First-principles data

r²SCAN+rVV10 run on monoclinic Ca2Lu2S5 (Cm) finished: formation energy from the elements = -2.38 eV atom⁻¹
r²SCAN+rVV10 run on monoclinic Rb2LiTaO4 (P2/c) finished: formation energy from the elements = -2.42 eV atom⁻¹
r2SCAN meta-GGA run on orthorhombic CsCu2CrSe4 (Ama2) finished: formation energy from the elements = -0.66 eV atom⁻¹
r2SCAN meta-GGA run on orthorhombic CaNiGe (Pnma) finished: formation energy from the elements = -0.54 eV atom⁻¹